Calculated properties

* monoclinic HfO₂, Te_{O}, minimum-energy configuration at every charge state: DFT-HSE06 (remark: not checked against measurements) relaxation volume (charge state -1, electron reservoir at the VBM) 15.5 Å³, charge-state -1 relaxation volume, Fermi level pinned to the conduction band edge 15.4 Å³
* monoclinic Ga₂O₃, Hᵢ-Li_{Ga} associate, minimum-energy configuration at every charge state: DFT-HSE06 (remark: not checked against measurements) relaxation volume of the defect with charge 0 2.8 Å³